Formula, Case, Functional, Lattice constant set equal to that of the freestanding monolayer [Å]
5-layer stack of WSe2 in AbA BcB CbC AcA CaC stacking, "site letters run upward through the stack, cations lowercase and anions uppercase", r2SCAN+rVV10, 3.303